DFT results

At the DFT (PBEsol) level, the band of the antisymmetric Si-H stretch of SiH2 bonded to two Si (one mode per cell) at the reacting site after the step Si2H6(g) → Si2H5* + H* (at two neighbouring top atoms (bare Si and bare Si)) on otherwise H-covered Si(111) (1.2 nm² cell) (remark: the product may have lower forms) shows a mean internuclear distance r of the bonds taking part in the stretch of 1.504 Å. At the DFT (PBEsol) level, the band of the C-C stretch of CH bonded to two C and Ru (the lower in wavenumber of 2 such; one mode per cell) at the reacting site after the step O-H* + RuCpEt(CO)2 → O-Ru(C5H5)(CO)2* + C2H6 on α-cristobalite SiO2(101) with 4.9 single silanols per nm² (1.6 nm² cell) (remark: the product may have lower forms) shows a mean internuclear distance r of the bonds taking part in the stretch of 1.430 Å. According to rev-vdW-DF2, the band of the Ti-O stretch of O bonded to Hf and Ti (mixed with the bend of OH bonded to two Hf; one mode per cell) at the reacting site after the step O-H* + TiCl4 → O-TiCl3* + HCl on hydroxylated monoclinic HfO₂(1̄11) with terminal and bridging OH densities of 2.3 and 2.3 nm⁻² respectively (cell area 1.3 nm²) (remark: the product may have lower forms) has a mean internuclear distance r of the bonds taking part in the stretch of 1.742 Å. According to rev-vdW-DF2, the band of the Ga-O stretch of OH bonded to Ga (the lower in wavenumber of 2 such; one mode per cell) at the reacting site before the step O-H* + O-AlCl2* → (O)2AlCl* + HCl (earlier: AlCl3 monomer binds at O-H and loses Cl as HCl) on amorphous InGaZnO4 with 6.9 OH per nm² (1.2 nm² cell) (remark: one small patch, and a learned potential made the glass; other bonds also changed, which the equation doesn't show) has a mean internuclear distance r of the bonds taking part in the stretch of 1.833 Å. At the HSE06-D3(BJ) level, the band of the Si-Cl stretch of Cl bonded to Si (one mode per cell) at the reacting site after the step N-H* + SiMe3Cl → N-SiMe2Cl* + CH4 on β-Si₃N₄(0001) with NH₂ and NH coverages of 6.0 and 6.0 nm⁻² (cell area 1.5 nm²) (remark: the product may have lower forms) shows a mean internuclear distance r of the bonds taking part in the stretch of 2.101 Å. At the r2SCAN+rVV10 level, the band of the C-H stretch of CH2 bonded to two C (the lower in wavenumber of 2 such; one mode per cell) at the reacting site after the step Ru(chd)(CO)3 → Ru(chd)(CO)2* + CO (chd = 1,3-cyclohexadiene) on surface-hydroxylated α-Al₂O₃(0001) with bridge-bonded OH at an areal density of 15.3 nm⁻² (cell area 1.4 nm²) (remark: the product may have lower forms) shows a mean internuclear distance r of the bonds taking part in the stretch of 1.098 Å and a bond-parallel Cartesian force constant k_∥ between the two bonded atoms of 28.3 eV/Å². According to rev-vdW-DF2, the band of the antisymmetric C-H stretch of CH3 bonded to O (2 modes per cell) at the reacting site before the step OMe* → O* + CH3* (earlier: OMe is adsorbed alone) on pristine Ru(0001) slab (cell area 1.0 nm²) has a mean internuclear distance r of the bonds taking part in the stretch of 1.102 Å. According to rev-vdW-DF2, the band of the symmetric Si-F stretch of F bonded to Mo and Si (one mode per cell) at the reacting site before the step F* + SiF3* → SiF4 (earlier: SiF4 dissociates at its bond to F) on pristine Mo(110) slab (cell area 1.1 nm²) has a mean internuclear distance r of the bonds taking part in the stretch of 1.691 Å. At the rev-vdW-DF2 level, the band of the antisymmetric C-H stretch of CH2 bonded to C and Ir (one mode per cell) at the reacting site after the step Ru(EtCp)2 → C14H17Ru* + H* (Ru(EtCp)2 dissociates at a C-H bond of an ethyl's CH3) on bare Ir(111) (1.0 nm² cell) (remark: the product may have lower forms) shows a mean internuclear distance r of the bonds taking part in the stretch of 1.105 Å.